First-principles data

Compound, Symmetry, Case, Method, Remark, Energy of formation [eV/atom]
wurtz-stannite CdAg2SiS4, -, -, PBEsol+D3(BJ), doubtful: it includes the strain energy of another functional's geometry, -0.5
Ni6PtFe, P-6m2, -, DFT-PBEsol, -, 0.0
ordered HgSe0.125Te0.875, P-42m, -, N12, -, -0.2
Sr2Ta2O7 (strontium pyrotantalate), Cmcm, -, MS1, doubtful: it includes the strain energy of another functional's geometry, -3.1
AlCu2Ca, R3m, -, DFT (LDA), doubtful: it includes the strain energy of another functional's geometry, -0.2
NiAgCuAl4, Pm, -, SevenNet-0 (machine-learned potential), -, -0.2
Al3GaSb2As2, Amm2, -, SCAN, -, -0.3
Ga4In2Te5Se, Cm, "ultrathin sheet, layer number N = 1", rVV10, -, -0.3
Ag4PtCu4, I4/mmm, -, DFT-PBEsol, -, 0.0
Ga2CuLiSe4, I-42m, -, PET-MAD-S 1.6 (machine-learned potential), -, -0.8
W6Mo3Cr3C2N10, Cm, -, DFT-HSE06, doubtful: it includes the strain energy of another functional's geometry, -0.1
Pd2Pt12MoV, I4/mmm, -, MS1, doubtful: it includes the strain energy of another functional's geometry, -0.3
BaIrO3 (barium iridate), P6_3mc, -, DFT-r2SCAN, -, -1.8
In2Ag2Au7, C2/m, -, BLYP, doubtful: it includes the strain energy of another functional's geometry, 0.0
Zn2OS, I-42d, -, WC, doubtful: it includes the strain energy of another functional's geometry, -1.1
HgB2C8N8, P-3m1, -, r2SCAN+D3(BJ)+SOC, -, 0.3
Mg2HgZnSe2S2, C2, -, SCAN+rVV10, -, -1.0
GaInPbO4, Imma, -, MACE-MPA-0+D3(BJ) (machine-learned potential), -, -1.7
HfMn2Pt9, P4/mmm, -, BEEF-vdW, doubtful: it includes the strain energy of another functional's geometry, -0.6
CuSc4Mg3, P4/mmm, -, DFT-HSE06, doubtful: it includes the strain energy of another functional's geometry, -0.1
NbAu, Cmme, -, rVV10, doubtful: it includes the strain energy of another functional's geometry, -0.1
Cs2TlVSe4, I-42m, -, optPBE-vdW, doubtful: it includes the strain energy of another functional's geometry, -1.0
Au5Sc, P-62m, -, DFT-HSE06, doubtful: it includes the strain energy of another functional's geometry, -0.4
TiMn2S4, C2/m, -, SevenNet-l3i5 (machine-learned potential), -, -0.9
SrPb3O4, Cmmm, -, DFT-PBEsol, -, -1.4
Sn4CuAuCo2, P-3m1, -, DFT-PBEsol, -, -0.1
Ga6Ni5, Immm, -, vdW-DF-C09, doubtful: it includes the strain energy of another functional's geometry, -0.4
Ti3VC3N, R3m, -, DFT-r2SCAN, -, -1.2
Hg3CdSeS3, R3m, -, DFT-PBEsol, -, -0.3
AlMo2C, R3m, -, DFT-r2SCAN, -, -0.2
In4Ba3Ge2, C2/m, -, DFT-HSE06, doubtful: it includes the strain energy of another functional's geometry, -0.5
Li2PbGeS2Se2, P2, -, vdW-DF3-opt1, doubtful: it includes the strain energy of another functional's geometry, -0.8